Simulation summary

formula  case  method  remark  Si 2p core-level shift relative to the same atom in the defect-free structure [eV]
nitrided SiO2 on Si(001)  Si atom (bonded to 1 F at 1.58 Å and 3 O at 1.61 Å; bonded to the added F; 5.7 Å into the amorphous SiO2 from the other interface) at a Si dangling bond (backed by three O) with added F (charge 0; 5.6 Å into the amorphous SiO2 from the interface) in a stack  HSE06 ΔSCF  atoms' shifts narrowly missed their lab check; one small model of the interface; the frozen core made Si's shifts 12% too large in test molecules  1.03